Crystal & Space group & Functional & Result \\
\hline
LiCaScF6 & P3 & MVS & computed smallest direct gap 7.467 eV \\
Sc₃ZnIn₂ & P4/mmm & r²SCAN & volume 21.0 Å³/atom \\